With r²SCAN on HSE06 geometries, we obtain for Cu on B's site in BN in F-43m (charge -1, spin 1/2, about Cs symmetry, nucleus: B with 4 N at 1.51 to 1.59 Å, 2.57 Å from the atom with the most spin, mean of 2 alike) (remark: in a test radical the isotropic part was over 25% off the all-electron value) an isotropic ¹¹B hyperfine coupling constant of -3.70 MHz and an axial part b of the boron-11 hyperfine tensor (where A∥ = a + 2b) of 0.97 MHz.